SCAN+rVV10 gives a (001) slab of Pd4Ni (t_film ≈ 9 Å, surface ∥ parent {100}_cubic, outermost Pd → Au) a calculated band gap of 0.0 eV.